Computed values

In-Ga-Zn oxide (amorphous, 2:3:1 metal atomic ratio), O atom (neighbours Ga at 1.81 Å (which has 5 O), Ga at 1.83 Å (5 O), In at 2.09 Å (6 O)), defect-free, quenched sample 6, 1 eV broadening, energy scale calibrated to ZnO's measured peak | LAK with a full core hole on r²SCAN geometries (remark: not checked against measurements; a learned potential made the glass) | peak cross-section of the O K-edge absorption (1st of 4 peaks): 0.81 Mb | peak cross-section of the O K-edge absorption (2nd of 4 peaks): 0.65 Mb | peak cross-section of the O K-edge absorption (3rd of 4 peaks): 0.88 Mb | peak cross-section of the O K-edge absorption (4th of 4 peaks): 0.78 Mb
the reaction Si3H8* → SiH3SiH2* + SiH3* on Si-terminated NbSi2(10-12) precovered with 5.2 I per nm², 1.53 nm² cell | harmonic transition-state theory on RPBE//rev-vdW-DF2 (remark: DFT didn't follow the whole path) | log10 of the reaction probability per collision from the gas (300 °C, if the layer doesn't block it): -21.8
Al2O3 on Al0.25Ga0.75N(0001), Al atom (bonded to 4 O at 1.74 to 1.85 Å; 3.3 Å from the defect's centre; 4.8 Å into the amorphous Al2O3 from the interface at the Ga face (0001) of Al0.25Ga0.75N) at interstitial H (charge +1; 4.9 Å into the amorphous Al2O3 from the interface at the N face (000-1) of Al0.25Ga0.75N) in a stack | HSE (remark: one small model of the interface; the glass has partly ordered) | intrinsic-atomic-orbital (IAO) charge of Al (ground state): 1.37 e
gas-phase formation of Ru(C2H5)Cl(CO)3 and Zn(C2H5)Cl from RuCl2(CO)3 and Zn(C2H5)2 via ligand exchange | r²SCAN-D4//ωB97X-D3(BJ) (remark: not checked against measurements) | reaction enthalpy at 298 K: -104.9 kJ/mol
gas-phase dissociative ionization e⁻ + SeH(NEt2) → SeH⁺ + NEt2 + 2 e⁻ | ωB97M-V//ωB97X-D3(BJ) (remark: not checked against measurements) | thermochemical threshold energy at 0 K: 11.72 eV
Be substituting for Ni in amorphous Ni<sub>60</sub>Nb<sub>40</sub>, mean over sites | PBEsol on r²SCAN geometries (remark: not checked against measurements; a learned potential made the glass; only 2 sites gave a value; sites were chosen for an easy hop of the host's atom) | barrier to hop into a neighbouring Ni vacancy: 0.15 eV
Si(100)(2×1) with two F atoms per dimer (one on each Si), etch step Cl2(g) → Cl (on a further Si and a further Si) + Cl (on the site's own Si), with the surface's Si-Si parted (the first reaction of Cl2 near the Si-Si back bond of (*Si)2SiF2; once the site has reacted with 1 F2), 1.18 nm² cell | rev-vdW-DF2//r²SCAN+rVV10 (remark: not checked against measurements) | adsorption energy before reaction (negative if bound): -0.19 eV | reaction energy (from the separated reactants to the product): -1.23 eV
cubic InP [F-43m], P antisite on the In site complexed with a S atom occupying a P lattice site (P<sub>In</sub>–S<sub>P</sub>), charge +1, C3v symmetry | RPBE at r²SCAN's lattice (remark: further local modes may be missing) | mean distance from P to 3 P neighbours (for the defect's P, 64-site cell, one k-point): 2.272 Å | mean distance from S to 3 In neighbours (for the defect's S, 64-site cell, one k-point): 2.530 Å
Al8SbAs7 [F-43m], In on Al's site, an ordered alloy, on the 16e site with 4 As neighbours at a mean 2.48 Å, in the growth that favours it most, with chemical potentials relative to the elements of 0 eV for In and -0.04 eV for Al | r²SCAN with HSE06 band edges (remark: not checked against measurements) | formation energy with Fermi level at valence band top (charge 0): 0.39 eV | formation energy with Fermi level in mid gap: 0.39 eV
ferroelectric Pca2_1 Hf<sub>0.5</sub>Zr<sub>0.5</sub>O<sub>2</sub>(001) film sandwiched between V-terminated VN(111) electrodes under short-circuit conditions, 8 cation planes thick, ordered alloy, rock-salt VN strained to fit the film, abrupt single-domain model, polarization counted from cubic fluorite, polarized from bottom to top, with one O moved from the film's outermost layer into the electrode at the bottom interface, one per 79 Å², neutral cell, planes counted from the interface that the polarization points away from | r²SCAN+rVV10 (remark: not checked against measurements; an electrode reconstructed; the defect may be spread over several sites) | defect-induced band shift relative to the Fermi level in cation plane 1: 0.14 eV | defect-induced band shift relative to the Fermi level in cation plane 2: 0.15 eV | defect-induced band shift relative to the Fermi level in cation plane 3: 0.12 eV | defect-induced band shift relative to the Fermi level in cation plane 4: 0.10 eV | defect-induced band shift relative to the Fermi level in cation plane 5: 0.07 eV | defect-induced band shift relative to the Fermi level in cation plane 6: 0.04 eV
3C-SiC [F-43m], Zn on Si's site, charge -2 | PBEsol (partly with r²SCAN force constants) + T-matrix (remark: not checked against measurements; the defect's scattering is probably a little low; a charged defect's resonance can depend on the cell's size) | lowest resonant phonon-scattering frequency (sharp or broad, from the scattering phase shifts): 5.2 THz
gas-phase ion-pair formation e⁻ + Hdmap → CH3CH(CH2)OH⁻ + NMe2⁺ (rearranged) + e⁻, parent molecule: 1-dimethylamino-2-propanol | ωB97M-V//ωB97X-D3(BJ) (remark: not checked against measurements) | thermochemical threshold energy at 0 K: 8.55 eV
reaction Co(tmeda)Cl2(g) + chd(g) → Co(s) + tmeda(g) + C6H6(g) + 2 HCl(g), chd: 1,3-cyclohexadiene, tmeda: tetramethylethylenediamine | ωB97M-V with measured sublimation enthalpies (remark: this method missed its lab check) | reaction enthalpy at 298 K: 1.07 eV
beta-Si<sub>3</sub>N<sub>4</sub> [P6<sub>3</sub>/m], Al atom occupying a Si lattice site complexed with a Si antisite on the N site (Al<sub>Si</sub>–Si<sub>N</sub>), in its lowest form at each charge | DD-r²SCAN (remark: not checked against measurements) | lowest principal value of the elastic dipole (positive if it expands the crystal) (charge +2, Fermi level at the valence band top): 1.5 eV | middle principal value of the elastic dipole (positive if it expands the crystal) (charge +2, Fermi level at the valence band top): 9.3 eV | highest principal value of the elastic dipole (positive if it expands the crystal) (charge +2, Fermi level at the valence band top): 35.3 eV
Ru [P6<sub>3</sub>/mmc], solute Sc atoms | optB86b-vdW on r²SCAN geometries (remark: the same calculation in r2SCAN missed its lab check on differences between solutes) | equilibrium activation energy of diffusion by vacancies, from its most stable site: 4.76 eV
Mo(CH<sub>2</sub>CHCHCH<sub>2</sub>)<sub>3</sub>* → Mo(CH<sub>2</sub>CHCHCH<sub>2</sub>)<sub>2</sub>(CH<sub>2</sub>CHCCH<sub>2</sub>)* + H* on Mo(110) | harmonic transition-state theory on RPBE//rev-vdW-DF2 (remark: the barrier may be far too high, as the path may not begin at the reactant's lowest pose) | log10 of the forward rate constant in s⁻¹ (200 °C): 4.7 | log10 of the forward rate constant in s⁻¹ (300 °C): 6.4 | log10 of the forward rate constant in s⁻¹ (400 °C): 7.6
HfAl<sub>3</sub> [I4/mmm], free-standing [001] nanowire (d = 0.77 nm), D022 structure, 24 atoms per repeat, as Al18Hf6 | r²SCAN (remark: not checked against measurements; partly reconstructed from the ideal cut; magnetic here, unlike the bulk, perhaps spuriously) | excess energy over the bulk crystal (0 K): 1.085 eV/atom | excess energy per nominal surface area (0 K): 1.96 J/m²
hydroxylated (-111) surface of monoclinic HfO<sub>2</sub> (2.3 terminal OH/nm², 2.3 bridging OH/nm², 2.3 H<sub>2</sub>O/nm²), N atom (bonded to O of the surface) of reacted NF3 (split into FNO (with O from the slab, with no bond to the surface) and 2 × F (on Hf)), coverage 0.76 per nm² | r²SCAN+rVV10 (remark: other products may be lower) | bond length N-O (to the surface): 1.10 Å | height above the adsorbate-free surface's top heavy atom: 0.8 Å
the aqueous cleavage of the Si-O bond of Si(OH)2-O in the ring Si(OH)2O(SiH2O)3 (a cluster model of SiO2) by H3PO4, 3 further explicit waters, etchant at 1 mol/L, an alternative to the lowest path found, associative path | LC-ωPBE-D3(BJ)/SMD//B3LYP-D4 (remark: this method missed its lab check) | Gibbs energy barrier at 25 °C (largest rise from the reactants or any minimum reached first): 72.1 kJ/mol
amorphous ZrO2 on amorphous Al2O3, Zr atom (bonded to 6 O at 2.10 to 2.22 Å; 2.2 Å from the defect's centre; 2.6 Å into the amorphous ZrO2 from the interface) at an O vacancy (charge 0; 1.9 Å into the amorphous ZrO2 from the interface) in a stack | HSE06 ΔSCF (remark: atoms' shifts narrowly missed their lab check; one small model of the interface) | core-level Zr 3d binding-energy shift (relative to the mean line inside the amorphous ZrO2 without the defect): -0.99 eV
pristine MgO (100) facet, surface O atom (bonded to 5 Mg, and to Si of the adsorbate; 0.2 Å above the adsorbate-free surface's top heavy atom) beside intact adsorbed Si(OEt)4, coverage 0.71 per nm² | r²SCAN ΔSCF on r²SCAN+rVV10 geometries (remark: its lab check passed, but had no case like this) | core-level O 1s binding energy (from the vacuum level of the adsorbate-free surface, calibrated to one measured line): 535.68 eV | core-level O 1s binding-energy shift (relative to the substrate's own line): 1.81 eV | initial-state part of the O 1s shift (relative to the substrate's own line): 1.61 eV | final-state (screening) part of the O 1s shift (relative to the substrate's own line): 0.20 eV
the aqueous cleavage of the Si-C bond of SiF3-CH2NH2 (a cluster model of a low-k film, as made or after a plasma) by F⁻, 3 further explicit waters, etchant at 1 mol/L, associative path | ωB97M-V/C-PCM//B3LYP-D4 (remark: this method missed its lab check) | Gibbs energy barrier at 25 °C (largest rise from the reactants or any minimum reached first): 107.4 kJ/mol | log10 of the Eyring rate per bond in s⁻¹ (25 °C, 1 mol/L of etchant): -6.0
InAs [F-43m], in compression along [100], other stresses relaxed | r²SCAN | strain energy (at 24% compressive strain): 184.2 meV/atom | strain energy (at 26% compressive strain): 209.2 meV/atom | strain energy (at 28% compressive strain): 234.6 meV/atom | strain energy (at 30% compressive strain): 260.1 meV/atom
MoP [P-6m2], Nb atom occupying a Mo lattice site (Nb<sub>Mo</sub>) | r²SCAN | Bader charge of Nb: 1.27 e | magnetic moment of Nb: 0 μB | relaxation volume: 3.0 Å³ | shortest Nb-P distance: 2.48 Å | shortest Nb-Mo distance: 3.20 Å
Si–N bond cleavage in the silicon nitride cluster model Si(OH)<sub>2</sub>F-NHSiH<sub>3</sub> by two HF molecules in aqueous solution, 3 further explicit waters, etchant at 1 mol/L, its parts already together, an alternative to the lowest path found, associative path | r²SCAN-D4/SMD//B3LYP-D4 (remark: this method missed its lab check; ωB97M-V's Si-N barriers are far below those from measured etch rates) | Gibbs energy barrier at 25 °C (largest rise from the reactants or any minimum reached first): 37.7 kJ/mol
gas-phase conversion of SiHClI<sub>2</sub> to SiCl<sub>2</sub>I<sub>2</sub> via protonolysis by HCl with release of H<sub>2</sub> | PBE0-D3(BJ)//ωB97X-D3(BJ) (remark: the same calculation in ωB97M-V missed its lab check on activation energies) | activation enthalpy at 298 K (from separated reactants, singlet path): 153.7 kJ/mol
cubic Y<sub>2</sub>O<sub>3</sub>, Al atom occupying an Y lattice site complexed with an O self-interstitial (Al<sub>Y</sub>–O<sub>i</sub>), charge +1, spin 1/2, on the Y site with 6 O at a mean 2.28 Å, about C1 symmetry, nucleus: O with 3 Y at 2.25 to 2.34 Å and 1 O at 2.52 Å, with the most spin | DD-PBE0 on HSE06 geometries (remark: this charge is never the stable one) | isotropic ¹⁷O hyperfine coupling a: -44.1 MHz | axial ¹⁷O hyperfine coupling b (A∥ = a + 2b): -120 MHz | quadrupole coupling eQVzz/h of ¹⁷O: -14.1 MHz | net spin on the atom (in its Voronoi cell): 0.805 electrons
amorphous In-Zn oxide (In:Zn = 1:1), O atom (bonded to 2 In and 2 Zn; 3.79 Å from the defect) at interstitial H (charge -1; as H on metal; nearest metals Zn at 1.7 Å, Zn at 1.8 Å, Zn at 2.8 Å, Zn at 3.1 Å and In at 3.5 Å) | r²SCAN (remark: such values missed their lab check; a learned potential made the glass; usually not the lowest form at this charge) | quadrupole coupling C_Q of ¹⁷O: 2.68 MHz | field-gradient asymmetry η: 0.39
Ge(110):H (1 H per top Ge), etch step (*Ge)(*GeH)2GeCl + HCl(g) → (*GeH)2GeCl2 + *GeH (HCl breaking the Ge-Ge back bond), 1.36 nm² cell | r²SCAN+rVV10 | change in the cell's outward dipole (at the transition state, from the surface before the step): -0.04 e Å | Hirshfeld charge of the reacting Cl atom (at the transition state): 0.05 e | Hirshfeld charge of the reacting H atom (at the transition state): 0.06 e | change in the cell's outward dipole (with the products adsorbed, from the surface before the step): -0.23 e Å
c-In<sub>2</sub>O<sub>3</sub>, Al atom occupying an In lattice site complexed with an Al atom occupying an In lattice site (Al<sub>In</sub>–Al<sub>In</sub>), charge +1, spin 1/2, on the In site with 6 O at a mean 2.18 Å and the In site with 6 O at a mean 2.19 Å, about C1 symmetry, nucleus: In with 6 O at 2.17 to 2.22 Å, 3.88 Å from the atom with the most spin | HSE (remark: the isotropic part lacks core polarization) | principal ¹¹⁵In hyperfine value (smallest in size): -45.2 MHz | principal ¹¹⁵In hyperfine value (middle in size): -50.8 MHz | principal ¹¹⁵In hyperfine value (largest in size): -51.2 MHz
As dangling bond (backed by one Al, one Ga and one In) with Se in place of the As near the interface of Al2O3 on As-terminated In0.5Ga0.5As(001), 0.8 Å into the In0.5Ga0.5As from interface 2, the lower As-terminated (001) face of In0.5Ga0.5As against Al2O3 | r²SCAN (remark: one site in one model; shallow levels aren't counted) | stable charge across the gap of In0.5Ga0.5As: 0.00 e
fluorinated rutile SnO2(110), with 9.3 F per nm², reaction Sn* + 4 F* + 4 SiI4(g) → Sn vacancy + SnI4(g) + 4 SiFI3(g) at a top Sn atom (originally bonded to 5 O and 1 F), 1.29 nm² cell | HSE06-D3(BJ)//r²SCAN+rVV10 (remark: r2SCAN+rVV10 missed its lab check on which materials etch; sensitive to the slab's thickness) | overall reaction energy per atom removed: 1.11 eV